First-principles data

| Compound | Symmetry | Theory | Result |
|---|---|---|---|
| RbSbSnTe$_3$ | No. 11 | r2SCAN+rVV10 shifted to the HSE06 gap | n (λ = 589 nm, E at 34° to c) 3.79; refractive index n along [010] at λ = 589 nm 4.62; n(589 nm) at 54° from the a axis 4.35 |
| ScY$_2$ | No. 139 | r²SCAN | main component V$_{zz}$ of the EFG tensor at Y 1.45 ×10²¹ V/m²; η$_Q$(Y) 0.00; main component V$_{zz}$ of the EFG tensor at Sc 0.42 ×10²¹ V/m²; η$_Q$(Sc) 0.00; absolute value of eQV_zz/h at the scandium nucleus 2.21 MHz; max. NQR freq. (Sc) 0.474 MHz |
| RbNa2GaO3 | Cmcm | r²SCAN | formation energy relative to the convex hull 0.0 meV atom⁻¹; crystal binding energy relative to isolated atoms 3.83 eV atom⁻¹; ρ$_{calc}$ 3.96 g/cc |
| HLaO$_5$S | No. 14 | r²SCAN | H–O nearest-neighbor distance 0.97 angstrom; S–O nearest-neighbor distance 1.46 angstrom; La–O nearest-neighbor distance 2.44 angstrom |
| BaNa$_2$O$_6$Si$_2$ | No. 4 | GW (G₀W₀@r2SCAN) | calculated VBM–CBM gap 7.5 eV |
| Bi$_3$Mn$_2$O$_7$ | No. 4 | r2SCAN+U | electron effective mass along [010] 0.82 m_0; electron effective mass along [100] 0.88 m_0 |
| Mg4In2Sn3 | P-1 | r²SCAN | hyperbolic window width 0.00 eV; average interband dielectric loss factor ε″ over the 800–2500 nm band 82 |
| ZrPdCu2 | Cmcm | r²SCAN | ε$_2$ at 3 eV excluding the intraband (Drude) term 17; ε$_2$ at 5 eV excluding the intraband (Drude) term 10 |
| Au$_3$In$_5$Yb$_2$ | No. 36 | r²SCAN | ω$_p$ 3.33 eV; Fermi-surface rms average of v$_F$ 3.98 ×10⁵ m/s; λ × ρ$_0$ 19.2 ×10⁻¹⁶ Ω m²; ħω_p,min 2.19 eV; maximum plasma frequency 4.35 eV; resistivity scaling figure of merit ρλ for the best axis 12.1 ×10⁻¹⁶ Ω m² |
| Al$_6$Au$_2$Ba$_2$Si$_3$ | No. 107 | r²SCAN | 3p-projected electron count per Si site in the occupied bands 3.3; DOS-weighted average of E − E$_F$ over occupied Si 3p states -3.46 eV |
| Nb4AuInC2 | P-6m2 | r²SCAN | avg. Bader charge (Nb) 1.35 e; avg. Bader charge (Au) -1.08 e; avg. Bader charge (In) -0.53 e; avg. Bader charge (C) -1.90 e |
| Au$_4$BaGe$_2$ | No. 12 | r²SCAN | ε$_2$ at 3 eV excluding the intraband (Drude) term 13; ε$_2$ at 5 eV excluding the intraband (Drude) term 6.3 |
| Ba$_2$GePd$_3$Sn$_4$ | No. 115 | r²SCAN | main component V$_{zz}$ of the EFG tensor at Ba -4.44 ×10²¹ V/m²; η$_Q$(Ba) 0.50; absolute value of eQV_zz/h at the barium nucleus 25.3 MHz; max. NQR freq. (Ba) 13.2 MHz; main component V$_{zz}$ of the EFG tensor at Ge -11.6 ×10²¹ V/m²; η$_Q$(Ge) 0.00 |
| ClCsF$_6$ | No. 166 | HSE06 | calculated E$_g$^dir 4.54 eV; calculated E$_g$ (with SOC) 4.38 eV |
| NiPtSe$_4$ | No. 10 | r2SCAN+rVV10 | absolute value of the spin moment μ$_S$ at the Ni site (SOC included) 0.26 Bohr magnetons; spin contribution to the total magnetic moment with SOC 0.23 μB per formula unit |
| Au$_3$Ba$_2$PtSn$_4$ | No. 115 | r²SCAN | avg. Bader charge (Ba) 1.33 e; avg. Bader charge (Pt) -1.06 e; avg. Bader charge (Au) -1.00 e; avg. Bader charge (Sn) 0.36 e |